Calculated properties

We ran DFT-r2SCAN on monoclinic BaIn<sub>2</sub>O<sub>4</sub> (barium indium oxide) (P2<sub>1</sub>/c) and found that its shear modulus is 47.2 GPa, its Young's modulus is 126 GPa, its Poisson ratio is 0.33, its density is 6.91 g/cm³, its hydrostatic bulk modulus is 124 GPa and its universal anisotropy index is 0.70.
We ran DFT-r2SCAN on Ta3W (R-3m) and found that its bulk modulus is 229 GPa.
When orthorhombic Sr<sub>3</sub>Si<sub>4</sub> (strontium silicide) (Immm) is calculated with DFT-r2SCAN, the volume is 25.5 Å³ per atom.
We ran r2SCAN+rVV10 on CaMnSi (P4/nmm) and found that its mean Bader basin volume (Ca) is 14.8 Å³, its mean Bader basin volume (Mn) is 14.7 Å³ and its mean Bader basin volume (Si) is 32.0 Å³.
When La4Bi2SbTe (P2/m) is calculated with r2SCAN+rVV10, the elastic constant (C44) is 48.4 GPa, the elastic constant (C55) is 48.2 GPa, the elastic constant (C66) is 33.7 GPa, the elastic constant (C15) is -21.0 GPa, the elastic constant (C25) is 20.6 GPa and the elastic constant (C35) is -0.2 GPa.
When tetragonal Fr<sub>2</sub>PbI<sub>2</sub>Cl<sub>2</sub> (I4/mmm) is calculated with DFT-HSE06, the calculated band gap is 3.13 eV.
We ran r2SCAN+rVV10 on monoclinic Ba<sub>6</sub>As<sub>2</sub>ON (P2<sub>1</sub>/c) and found that its quadrupole coupling size (O) is 0.215 MHz, its highest NQR line (O) is 0.062 MHz, its field gradient Vzz (N) is 0.31 ×10²¹ V/m², its field gradient's asymmetry (N) is 0.41, its quadrupole coupling size (N) is 0.151 MHz and its highest NQR line (N) is 0.129 MHz.
We ran DFT-r2SCAN on monoclinic In-Ga-Sn compound In<sub>2</sub>Ga<sub>2</sub>Sn (C2/m) and found that its density is 6.71 g/cm³.